Calculated properties

Calculations on an In atom (bonded to 6 O; 3.33 Å from the defect) at interstitial H (charge +1; as a hydroxyl; nearest metals In at 2.6 Å, In at 2.6 Å, In at 2.8 Å, Ga at 3.3 Å and In at 3.3 Å) in amorphous InGaZnO<sub>4</sub> (a-InGaZnO<sub>4</sub>) with DFT (r2SCAN) (remark: not checked against measurements; a learned potential made the glass; without the cell's charged background, about 0.2 eV higher per unit of positive charge; with the core hole its sign may differ) yield an initial-state In 1s binding-energy shift (relative to its element's mean in the defect-free film) of 0.07 eV and an initial-state In 1s binding-energy shift (relative to the same atom without the defect) of 0.10 eV. With RPBE//rev-vdW-DF2, we obtain for scission of surface-bound CHCHC into surface-bound CHC and CH on Rh(111) predosed with O to 7.9 atoms/nm² (supercell area of 1.01 nm²) (remark: not checked against measurements; the layer rearranges into a higher form than its reference, and a lower one may exist; the search may have missed a lower arrangement of the layer) a reaction energy (each species adsorbed separately) of 0.48 eV. With r2SCAN on r2SCAN+rVV10 geometries, we obtain for a Cl atom (bonded to Cr; one of 2 alike) of gaseous dichlorodioxochromium (CrO2Cl2) (isolated molecule) a Bader charge of Cl (ground state) of -0.39 e and a Bader charge of Cl (with the core hole, counting its charge) of 0.18 e. Calculations on N on O's site in amorphous In-Ga-Zn oxide (In:Ga:Zn = 2:2:1) (at an O site originally bonded to Ga at 1.89 Å, In at 2.08 Å, In at 2.09 Å) with HISS (remark: a learned potential made the glass; not checked against measurements, and a related check on crystals missed; a single hole may be bound too weakly; one site in one model) yield a transition level below conduction band (+1/0) of 0.48 eV, a transition level below conduction band (0/-1) of 1.36 eV, a transition level above valence band (+1/0) of 3.03 eV and a transition level above valence band (0/-1) of 2.14 eV. Calculations on a wurtzite AlN(0001) film sandwiched between Ni-terminated NiSi<sub>2</sub>(001) electrodes under short-circuit conditions (film thickness 8 cation planes, fluorite NiSi<sub>2</sub> electrodes strained to the film, sharp interfaces, single domain) with HSE06 band edges on the r2SCAN+rVV10 line-up (remark: this method missed its lab check; an electrode reconstructed) yield an electron barrier (interface that the polarization points away from) of 3.01 eV, an electron barrier (interface that the polarization points toward) of 2.28 eV, a hole barrier (interface that the polarization points away from) of 2.63 eV and a hole barrier (interface that the polarization points toward) of 3.36 eV. Calculations on the reaction Ru(tmm)(CO)3 → Ru(tmm)(CO)2* + CO* (Ru(tmm)(CO)3 = tricarbonyl(trimethylenemethane)ruthenium) at a full inhibitor layer of trimethoxy(propyl)silane (bound by Si(nPr)(OMe)3 → SiC6H15O3* + ½ H2; 1.9 per nm²) on clean Ru(0001) (surface cell area 1.57 nm²) with optB88-vdW//r2SCAN+rVV10 (remark: not checked against measurements; the inhibitors move aside, over an unknown barrier; the top may be a constrained point on the way into the layer) yield a transition-state energy (relative to the separated reactants) of 0.44 eV and a shift of the transition-state energy by the inhibitor (inhibited less uninhibited surface, each at its best site) of 3.59 eV. With DFT (r2SCAN), we obtain for a Zn atom (bonded to 4 O; 3.66 Å from the defect) at an O vacancy holding two H (charge +2; as one H on metal and a hydroxyl; the missing O was bonded to 1 In and 3 Zn; nearest metals Zn at 1.7 Å, Zn at 2.2 Å, Zn at 2.2 Å, In at 2.5 Å and Zn at 3.0 Å) in amorphous In-Ga-Zn oxide (In:Ga:Zn = 2:1:3) (remark: not checked against measurements; a learned potential made the glass; without the cell's charged background, about 0.2 eV higher per unit of positive charge; with the core hole its sign may differ) an initial-state Zn 1s binding-energy shift (relative to its element's mean in the defect-free film) of 0.63 eV and an initial-state Zn 1s binding-energy shift (relative to the same atom without the defect) of -0.17 eV. With transition-state theory on optB88-vdW//r2SCAN+rVV10, we obtain for the reaction O-H* + Mo(MeCp)(CO)2(NO) → O-Mo(CO)2(NO)* + MeCpH (Mo(MeCp)(CO)2(NO) = dicarbonyl(methylcyclopentadienyl)(nitrosyl)molybdenum) on Cu<sub>2</sub>O(100) with 5.6×10¹⁴ cm⁻² bridging OH (copper native oxide model) (10 Pa gas pressure, 1.43 nm² cell) (remark: r2SCAN+rVV10 missed its lab check on sticking probabilities) a log10 of the net rate per site in s⁻¹, ignoring competing reactions (150 °C) of -5.0, a log10 of the net rate per site in s⁻¹, ignoring competing reactions (250 °C) of -4.4, a log10 of the net rate per site in s⁻¹, ignoring competing reactions (350 °C) of -3.9 and a log10 of the net rate per site in s⁻¹, ignoring competing reactions (450 °C) of -3.6. Calculations on a Mo atom (in C8H20MoN3; bonded to 3 N, and to O of the surface) of the adsorbed product of the step O-Mo(NtBu)2(NMe2)* + NH3 → O-Mo(NtBu)2(NH2)* + HNMe2 (earlier: Mo(NtBu)2(NMe2)2 binds at O-H and loses NMe2 as HNMe2) on α-cristobalite SiO2(101) with 4.9 single silanols per nm² (coverage 0.61 per nm²) with HSE06 ΔSCF on r2SCAN+rVV10 geometries (remark: its lab check passed, but had no case like this; its calibration, in a metal, may not carry over; the product may have lower forms; less sure for a transition metal in a compound) yield a core-level Mo 3d5/2 binding energy (from the vacuum level of the adsorbate-free surface, calibrated to one measured line) of 237.10 eV. With r2SCAN+rVV10, we obtain for the etch step (*Ge)2(*SiCl)SiCl + Cl(g) → (*Ge)2SiCl2 + *SiCl• (Cl• breaking the Si-Si dimer bond; Ge in place of two of the site's Si neighbours) on (2×1) Si(100) with Cl on every dimer atom, one each (1.18 nm² supercell) (remark: a structure isn't fully relaxed; its electronic state is in doubt; other bonds change too; the etchant has already bound at the start; the path was followed in a higher electronic state; the saddle may be that of another motion) a zero-point correction to the activation barrier (from an intermediate) of -0.03 eV. Calculations on a polycrystalline fcc Al interconnect line with no liner (trench twice as deep as wide, 295 K, diffuse walls, grains as long as the conductor is wide) with r2SCAN + a Boltzmann-Landauer line model (remark: not checked against measurements; some of the line model's inputs missed their lab checks) yield a resistance per length (8 nm wide trench) of 925 Ω/μm, a resistance per length (10 nm wide trench) of 495 Ω/μm, a resistance per length (15 nm wide trench) of 163 Ω/μm, a resistance per length (20 nm wide trench) of 75.1 Ω/μm and a resistance per length (50 nm wide trench) of 7.31 Ω/μm. With ωB97M-V//ωB97X-D3(BJ), we obtain for the Pt(OH) + O⁺ + 2e⁻ channel in the electron ionization of gas-phase PtO(OH) (remark: not checked against measurements) a thermochemical threshold energy at 0 K of 17.90 eV. With CCSD(T)//ωB97X-D3(BJ), we obtain for (CF<sub>3</sub>)<sub>2</sub>CHOH → CF<sub>3</sub>CH(O)CF<sub>3</sub> + H (gas phase) (parent molecule: hexafluoroisopropanol) (remark: not checked against measurements) a bond dissociation energy at 0 K of 4.71 eV. With ωB97M-V//ωB97X-D3(BJ), we obtain for gaseous C6F5 (name: pentafluorophenyl radical) (remark: a ground state's spin is unsure; spin-contaminated) an adiabatic ionization energy of 9.63 eV. Calculations on a 2-atom Ni cluster on bare InP(110) (lowest form found, including any reaction with the surface) with HSE06+D3(BJ)//r2SCAN+rVV10 (remark: the same calculation in r2SCAN+rVV10 missed its lab check; an atom lies within the surface; it reacts with the surface, and a lower structure may well be missing) yield a binding energy per atom against isolated adatoms (positive if bound) of 0.45 eV and a binding energy per atom against free atoms (positive if bound) of 3.29 eV. With B3LYP-D4/C-PCM with no outer waters, we obtain for the [Ni(C<sub>2</sub>H<sub>4</sub>NO<sub>2</sub>)(OH)(H<sub>2</sub>O)<sub>3</sub>] species in an aqueous medium (octahedral, triplet, ligand bound by 1 amine N and 1 carboxyl O; ligand, in any protonation state: glycinate) a bond length from Ni to the ligand's carboxyl O of 2.056 Å, a bond length from Ni to the ligand's amine N of 2.085 Å, a bond length from Ni to hydroxide of 2.011 Å, a shortest bond length from Ni to water of 2.144 Å and a longest bond length from Ni to water of 2.218 Å.